First-principles data

Task: estimate the r²SCAN result for the (10-12) facet of hexagonal SrCuAs (strontium copper arsenide) in P6<sub>3</sub>/mmc (top layer CuAs, then 2 Sr).
Answer: γ<sub>surf</sub> 0.82 J/m^2

Q: What does r²SCAN give for the (114) facet of tetragonal NiCu<sub>2</sub>Zn<sub>5</sub> intermetallic in I4/mmm (top layer NiCu<sub>2</sub>Zn<sub>5</sub>, then NiCu<sub>2</sub>Zn<sub>5</sub>)?
A: The γ<sub>surf</sub> is 1.18 J/m^2.

Q: What does r2SCAN+rVV10 give for the (010) facet of orthorhombic Ba<sub>2</sub>InAlSe<sub>5</sub> (barium indium aluminum selenide) in Cmc2<sub>1</sub> (top layer In, then Se)?
A: The γ<sub>surf</sub> is 0.57 J/m^2.

Q: What does r2SCAN+U give for the (100) surface of YMnAlO5 in Pbam (ending in 2 O over Y)?
A: The γ<sub>surf</sub> is 1.57 J/m^2.

Task: estimate the r²SCAN result for rhombohedral Y<sub>2</sub>CSe(0001) in R-3m (top layer a half layer of Se, then Y).
Answer: γ<sub>surf</sub> 1.38 J/m^2

Q: What does r2SCAN+rVV10 give for the (10-12) facet of trigonal SrCd<sub>2</sub>Sb<sub>2</sub> (strontium cadmium antimonide) in P-3m1 (top layer Sb, then Cd)?
A: The γ<sub>surf</sub> is 0.62 J/m^2.

Task: estimate the r2SCAN+rVV10 result for the (210) facet of orthorhombic InAlCl<sub>4</sub> (indium aluminum chloride) in Pnma (top layer Cl, then Cl and Cl).
Answer: γ<sub>surf</sub> 0.14 J/m^2

Task: estimate the r²SCAN result for trigonal CaZrTeO<sub>6</sub>(0001) in P-31c (top layer a half layer of Ca, then 3 O).
Answer: γ<sub>surf</sub> 0.76 J/m^2

Q: What does r2SCAN+U give for the (001) surface of Fe(TeO3)F in P21/c (ending in O over Te)?
A: The γ<sub>surf</sub> is 0.64 J/m^2.

Task: estimate the r2SCAN+rVV10 result for monoclinic In<sub>4</sub>Te<sub>3</sub>Se(010) in P2/c (top layer In<sub>2</sub>TeSe, then In<sub>2</sub>Te<sub>2</sub>).
Answer: γ<sub>surf</sub> 0.45 J/m^2

Q: What does r²SCAN give for CuAl2-type dichromium boride(101) (top layer Cr, then B)?
A: The γ<sub>surf</sub> is 3.67 J/m^2.

Task: estimate the r2SCAN+U result for the (001) facet of orthorhombic MnAlF<sub>5</sub> (manganese aluminum fluoride) in Cmcm (top layer a half layer of Mn, then 2 F).
Answer: γ<sub>surf</sub> 0.70 J/m^2

Task: estimate the r²SCAN result for the (101) facet of tetragonal Co<sub>4</sub>Si (cobalt silicide) in I4/m (top layer a half layer of Si, then Co).
Answer: γ<sub>surf</sub> 2.37 J/m^2

Task: estimate the r2SCAN+rVV10 result for the (10-14) facet of rhombohedral RbYS<sub>2</sub> (rubidium yttrium sulfide) in R-3m (top layer S, then RbY).
Answer: γ<sub>surf</sub> 0.51 J/m^2

Task: estimate the r²SCAN result for the (010) surface of ErNiSi3 in Cmmm (ending in 2 Si over Ni).
Answer: γ<sub>surf</sub> 2.15 J/m^2

Task: estimate the r²SCAN result for the (31-1) facet of monoclinic MgGa<sub>2</sub>F<sub>6</sub> (magnesium gallium fluoride) in C2/c (top layer F, then 2 F).
Answer: γ<sub>surf</sub> 0.32 J/m^2